Compound & Symmetry & Case & Method & Calculated band gap [eV] & experimental value \\
\hline
Cd8Mg8OS7Se8 & Cm & - & DD-r2SCANH with spin-orbit coupling & 2.7 & - \\
Ca3O12PbTi4 & Pm & - & DD-RSH-CAM with spin-orbit coupling & 3.6 & - \\
CdInGaO4 & Cmcm & - & HSE06 & 2.3 & - \\
In4O8Si & C2/m & - & DD-RSH-CAM with spin-orbit coupling & 4.1 & - \\
BaSrZrSnO6 & F-43m & - & HSE06 & 6.0 & - \\
Ba2Sb2Zn & Ibam & - & G0W0 with spin-orbit coupling & 0.8 & - \\
TaTe2Cl6 & P-1 & - & HSE06 with spin-orbit coupling & 1.3 & - \\
HgK2SnTe4 & I-42m & - & HSE06 & 1.1 & - \\
Bi2In2Se5 & P3m1 & - & HSE06 & 0.8 & - \\
Ga7Ti8RuF48 & P-1 & - & HSE06 & 1.9 & - \\
LiV(PO4)F & P-1 & - & HSE06 & 3.1 & - \\
As2Bi4Se3 & P-3m1 & start: HSE06 & GW (G₀W₀@HSE06) & 0.5 & - \\
AlBa3Sb3 & Cmce & - & HSE06 & 1.0 & - \\
F6Li2Sn & P4_2/mnm & - & HSE06 & 7.8 & - \\
Br3RbZn & C2/c & - & HSE06 & 4.3 & - \\
MoSe2 & P63/mmc & - & HSE06+D3 & 1.1 & band gap 1.09 eV \\